Computed values

At the AMSET (on r2SCAN's bands) level, ZnGaAlAs2Se (P3m1) (light: 638, lifetime: 1, gap: G0W0, bands: semilocal) shows a mobility of electrons in the cell of 1407.1 cm²/(V s) and a mobility of holes in the cell of 122.3 cm²/(V s).

At the AMSET (on r2SCAN's bands) level, ordered ZnSe0.5S0.5 (Pca21) (light: 405, lifetime: 1, gap: HSE06, bands: semilocal, shift: -0.2) (remark: with an input set by hand) shows a mobility of electrons in the cell of 343.5 cm²/(V s) and a mobility of holes in the cell of 27.0 cm²/(V s).

According to AMSET (on r2SCAN's bands), ordered In0.25Ga0.75N (P63mc) has a mobility of electrons in the cell of 1864.4 cm²/(V s) and a mobility of holes in the cell of 62.8 cm²/(V s).

According to AMSET (on r2SCAN's bands), C4 I5 K2 Pt2 Rb7 (P21/m) has a mobility of electrons in the cell of 16.2 cm²/(V s) and a mobility of holes in the cell of 8.8 cm²/(V s).

According to AMSET (on r2SCAN's bands), Ca1 Cu2 O2 (I41/amd) (light: 405, lifetime: 1, gap: HSE06, bands: semilocal) has a mobility of electrons in the cell of 81.2 cm²/(V s) and a mobility of holes in the cell of 5.4 cm²/(V s).

According to AMSET (on r2SCAN's bands), As3 Sb1 Te6 (P21/m) has a mobility of electrons in the cell of 153.7 cm²/(V s) and a mobility of holes in the cell of 74.4 cm²/(V s).

According to AMSET (on r2SCAN's bands), Cd1 Hg1 Mg2 Te4 (Pmn21) has a mobility of electrons in the cell of 204.4 cm²/(V s) and a mobility of holes in the cell of 18.8 cm²/(V s).

According to AMSET (on r2SCAN's bands), Ba2 O1 Se1 (Pmmn) (light: 405, lifetime: 1, gap: HSE06, bands: semilocal) has a mobility of electrons in the cell of 20.1 cm²/(V s) and a mobility of holes in the cell of 5.7 cm²/(V s).

According to AMSET (on r2SCAN's bands), Ca4Mg3CdAs4I4 (P-3m1) (light: 450, lifetime: 1, gap: HSE06, bands: semilocal) has a mobility of electrons in the cell of 62.9 cm²/(V s) and a mobility of holes in the cell of 22.9 cm²/(V s).

At the AMSET (on r2SCAN's bands) level, As2 Ba3 Cd1 O5 Sc2 Zn1 (I-4m2) (light: sun, lifetime: 1, gap: HSE06, bands: semilocal) shows a mobility of electrons in the cell of 61.1 cm²/(V s) and a mobility of holes in the cell of 24.8 cm²/(V s).

According to AMSET (on r2SCAN's bands), As2 Ga1 Na3 (Ibam) (light: sun, lifetime: 1, gap: HSE06, bands: semilocal) has a mobility of electrons in the cell of 25.7 cm²/(V s) and a mobility of holes in the cell of 7.2 cm²/(V s).

At the AMSET (on r2SCAN's bands) level, Ba2 Bi1 Sb1 Sr2 Te1 (P212121) shows a mobility of electrons in the cell of 5.9 cm²/(V s) and a mobility of holes in the cell of 38.9 cm²/(V s).

According to AMSET (on r2SCAN's bands), ordered MgTe0.5Se0.5 (P-4m2) (light: 405, lifetime: 1, gap: HSE06, bands: semilocal) has a mobility of electrons in the cell of 154.5 cm²/(V s) and a mobility of holes in the cell of 27.0 cm²/(V s).

According to AMSET (on r2SCAN's bands), LaTaN2S (P4mm) (light: lamp, lifetime: 1, gap: HSE06, bands: semilocal) has a mobility of electrons in the cell of 76.5 cm²/(V s) and a mobility of holes in the cell of 12.7 cm²/(V s).

According to AMSET (on r2SCAN's bands), Cd1 Se2 Te1 Zn2 (Cc) has a mobility of electrons in the cell of 548.7 cm²/(V s) and a mobility of holes in the cell of 46.2 cm²/(V s).

According to AMSET (on r2SCAN's bands), RhSCl (P63mc) (light: 405, lifetime: 1, gap: G0W0, bands: semilocal) has a mobility of electrons in the cell of 16.4 cm²/(V s) and a mobility of holes in the cell of 9.9 cm²/(V s).